Sb2Se in P4/nmm
functional: PBE+D3
DOS within ~0.2 eV of EF: 0.474 states/eV per atom

AgCu3O2 in R-3m
functional: AM05
hole effective mass mh* harmonically averaged over directions: 0.526 m0
Hill-averaged shear modulus GH: 8.32 GPa
aggregate Young's modulus Y (VRH): 24.23 GPa
elastic constant C11: 110.9 GPa
elastic constant C12: 72.34 GPa

InYN₂ in R3̄m
functional: DFT (PBE)
bulk modulus B: 152 GPa

HfSi₂N₄ in I4̄2d
functional: DFT (PBEsol)
calculated minimum direct band gap: 3.201 eV